The reaction Hf* + F* + SiI4(g) → HfI* + SiFI3(g) at a top Hf atom (originally bonded to already come out onto the surface, 6.3 Å from its site, and has 6 F) on surface-fluorinated monoclinic HfO2(-111) (F coverage: 18.3 atoms/nm²) (surface: rebuilt, cell area: 1.31 nm²) was studied in RPBE//r2SCAN+rVV10 (remark: not checked against measurements; the surface has many rebuilt forms, and lower ones may exist; the surface is metastable, as it has a lower form), where its reaction energy of the ligand's uptake equals 0.26 eV.
Within r2SCAN+rVV10, the reaction Hf(hfac)3* + Hhfac(g) → Hf(hfac)4* + H* (on O) at a top Hf atom (originally bonded to 6 O) on bare monoclinic HfO2(-111) (1.31 nm² cell) (remark: not checked against measurements; a state may be metastable; crowded by its periodic images) is found to have a reaction energy of the ligand's uptake of -1.34 eV.
Within ωB97M-V//r2SCAN+rVV10, the reaction Al* + TMEDA(g) → Al(TMEDA)* (TMEDA = tetramethylethylenediamine) at a top Al atom (originally bonded to 3 O and 3 F) on F-terminated α-Al2O3(0001) (15.3 F/nm²) (surface unit cell of 1.37 nm²) (remark: not checked against measurements; a state may be metastable) is found to have a reaction energy of the ligand's uptake of -0.62 eV.
The reaction Mg* + Hhfac(g) → Mg(hfac)* + H* (on O) at a top Mg atom (originally bonded to 5 O) on clean MgO(100) (surface unit cell of 1.41 nm²) was studied in HSE06-D3(BJ)//r2SCAN+rVV10 (remark: not checked against measurements), where its reaction energy of the ligand's uptake equals -2.11 eV.
Within HSE06-D3(BJ)//r2SCAN+rVV10, the reaction Mg* + Cl* + CH4(g) → Mg(CH3)* + HCl(g) at a top Mg atom (originally bonded to 5 Cl) on MgCl2(10-14) (1.56 nm² cell) (remark: not checked against measurements) is found to have a reaction energy of the ligand's uptake of 2.81 eV.
Within rev-vdW-DF2//r2SCAN+rVV10, the reaction Y(HCOO)* + HCOOH(g) → Y(HCOO)2* + H* (on O) at a top Y atom (originally bonded to 5 O) on bare bixbyite Y2O3(111) (1.94 nm² cell) (remark: not checked against measurements; a state may be metastable) is found to have a reaction energy of the ligand's uptake of -2.05 eV.
The reaction Sc* + Hacac(g) → Sc(acac)* + H* (on O) at a top Sc atom (originally bonded to 5 O) on bare bixbyite Sc2O3(111) (1.67 nm² cell) was studied in RPBE//r2SCAN+rVV10 (remark: not checked against measurements; a state may be metastable), where its reaction energy of the ligand's uptake equals -1.00 eV.
The reaction Ga* + F* + Zn(C2H5)2(g) → Ga(C2H5)* + ZnF(C2H5)(g) at a top Ga atom (originally bonded to 3 F and 2 O) on fluorine-passivated β-Ga2O3(010) with 11.6 fluorine atoms per nm² (surface unit cell of 1.37 nm²) was studied in HSE06-D3(BJ)//r2SCAN+rVV10 (remark: not checked against measurements; the surface is metastable, as it has a lower form), where its reaction energy of the ligand's uptake equals -0.53 eV.
The reaction In(acac)2* + F* + Hacac(g) → In(acac)3* + HF(g) at a top In atom (originally bonded to 3 O and 3 F) on fluorinated bixbyite In2O3(111), with 3.4 F per nm² (1.78 nm² cell) was studied in rev-vdW-DF2//r2SCAN+rVV10 (remark: not checked against measurements; a state may be metastable), where its reaction energy of the ligand's uptake equals 0.76 eV.
The reaction Zr(C2H5)* + F* + Zn(C2H5)2(g) → Zr(C2H5)2* + ZnF(C2H5)(g) at a top Zr atom (originally bonded to 6 F) on β-ZrF4(100) (1.54 nm² cell) was studied in rev-vdW-DF2//r2SCAN+rVV10 (remark: not checked against measurements), where its reaction energy of the ligand's uptake equals 1.49 eV.
The reaction AlBr* + F* + HBr(g) → AlBr2* + HF(g) at a top Al atom (originally bonded to 4 F and 2 O) on amorphous AlOF (surface: rebuilt, cell area: 1.39 nm²) was studied in RPBE//r2SCAN+rVV10 (remark: not checked against measurements; a state may be metastable; one site of one small amorphous model), where its reaction energy of the ligand's uptake equals 0.70 eV.
The reaction Ga(CH3)* + F* + CH4(g) → Ga(CH3)2* + HF(g) at a top Ga atom (originally bonded to 5 F) on fivefold-coordinated site on GaF3(01-12) (surface unit cell of 2.01 nm²) was studied in RPBE//r2SCAN+rVV10 (remark: not checked against measurements; a state may be metastable), where its reaction energy of the ligand's uptake equals 1.32 eV.
Within HSE06-D3(BJ)//r2SCAN+rVV10, the reaction Sr* + F* + Sn(acac)2(g) → Sr(acac)* + SnF(acac)(g) at a top Sr atom (originally bonded to 7 F) on SrF2(111) (1.29 nm² cell) (remark: not checked against measurements) is found to have a reaction energy of the ligand's uptake of 0.10 eV.
The reaction La* + F* + HI(g) → LaI* + HF(g) at a top La atom (originally bonded to 9 F) on LaF3(0001) slab (surface unit cell of 1.33 nm²) was studied in ωB97M-V//r2SCAN+rVV10 (remark: not checked against measurements), where its reaction energy of the ligand's uptake equals -0.23 eV.
Within HSE06-D3(BJ)//r2SCAN+rVV10, the reaction Ti(acac)2* + Hacac(g) → Ti(acac)3* + H* (on O) at a top Ti atom (originally bonded to 5 O) on adsorbate-free anatase TiO2(101) (surface unit cell of 1.55 nm²) (remark: not checked against measurements; a state may be metastable; crowded by its periodic images) is found to have a reaction energy of the ligand's uptake of -0.57 eV.
The reaction Zn(SCH3)* + CH3SH(g) → Zn(SCH3)2* + H* (on O) at a top Zn atom (originally bonded to 3 O) on bare wurtzite ZnO(10-10) (1.34 nm² cell) was studied in rev-vdW-DF2//r2SCAN+rVV10 (remark: not checked against measurements; a state may be metastable), where its reaction energy of the ligand's uptake equals -1.68 eV.
Within RPBE//r2SCAN+rVV10, the reaction Ni* + Cl* + HI(g) → NiI* + HCl(g) at a top Ni atom (originally bonded to 5 Cl) on NiCl2(10-14) slab (surface unit cell of 1.44 nm²) (remark: not checked against measurements) is found to have a reaction energy of the ligand's uptake of -0.11 eV.
The reaction Zr(CH3)2* + F* + CH4(g) → Zr(CH3)3* + HF(g) at a top Zr atom (originally bonded to 6 F) on β-ZrF4 (-111) surface (surface unit cell of 1.80 nm²) was studied in rev-vdW-DF2//r2SCAN+rVV10 (remark: not checked against measurements), where its reaction energy of the ligand's uptake equals 2.68 eV.
Within rev-vdW-DF2//r2SCAN+rVV10, the reaction Si* + CH3COOH(g) → Si(CH3COO)* + H* (on O) at a top Si atom (originally bonded to 4 O) on amorphous SiO2 with 1.4 free OH per nm² (surface unit cell of 1.45 nm²) (remark: not checked against measurements; one patch of a glass that a learned potential made; the site is in a strained three-membered ring; the surface is metastable, as it has a lower form) is found to have a reaction energy of the ligand's uptake of -1.60 eV.
Within rev-vdW-DF2//r2SCAN+rVV10, the reaction Cu(CO)* + CO(g) → Cu(CO)2* at a top Cu atom (originally bonded to 3 I) on CuI(110) slab (surface unit cell of 1.52 nm²) (remark: not checked against measurements; a state may be metastable; includes a rearrangement of the surface) is found to have a reaction energy of the ligand's uptake of -0.34 eV.
The reaction Sc(HCOO)2* + F* + HCOOH(g) → Sc(HCOO)3* + HF(g) at a top Sc atom (originally bonded to 5 F) on fivefold-coordinated site on ScF3(100) (surface unit cell of 1.62 nm²) was studied in HSE06-D3(BJ)//r2SCAN+rVV10 (remark: not checked against measurements; a state may be metastable), where its reaction energy of the ligand's uptake equals 0.30 eV.
The reaction Zn(acac)* + Cl* + Hacac(g) → Zn(acac)2* + HCl(g) at a top Zn atom (originally bonded to 4 Cl) on (100) facet of δ-ZnCl2 (surface unit cell of 1.82 nm²) was studied in rev-vdW-DF2//r2SCAN+rVV10 (remark: not checked against measurements), where its reaction energy of the ligand's uptake equals 0.71 eV.
Within rev-vdW-DF2//r2SCAN+rVV10, the reaction Sn(NMe2)* + F* + HNMe2(g) → Sn(NMe2)2* + HF(g) at a top Sn atom (originally bonded to 6 F) on SnF4(001) slab (surface unit cell of 1.65 nm²) (remark: not checked against measurements; a state may be metastable) is found to have a reaction energy of the ligand's uptake of 0.31 eV.
Within r2SCAN+rVV10, the reaction Al* + F* + CH4(g) → Al(CH3)* + HF(g) at a top Al atom (originally bonded to 5 F) on α-AlF3(01-12) at the pentacoordinated surface site (surface unit cell of 1.92 nm²) (remark: not checked against measurements; a state may be metastable) is found to have a reaction energy of the ligand's uptake of 2.90 eV.